Compound & Method & Nearest-neighbour distance from adsorbate Ir to surface Ir [Å] & Intra-adsorbate Ir–C bond length [Å] & Intra-adsorbate C–O bond length [Å] \\
\hline
Ir(CO)$_2$ on Ir(100) & rev-vdW-DF2 & 2.66 & 1.89 & 1.15 \\